Calculated properties

At the linear response in r2SCAN level, tetragonal Ti5Si3 [I4/mcm] (spin-orbit: if heavy) shows a dimensionless e-ph coupling constant of 0.36.
At the linear response in r2SCAN level, orthorhombic RhGa3 [Cmcm] (spin-orbit: if heavy) shows a dimensionless e-ph coupling constant of 0.58.